DFT results

Task: estimate the r²SCAN result for Zr4FeSi (space group P4/mcc).
Answer: mean Bader basin volume (Zr) 18.5 Å³, mean Bader basin volume (Fe) 20.0 Å³ and mean Bader basin volume (Si) 21.8 Å³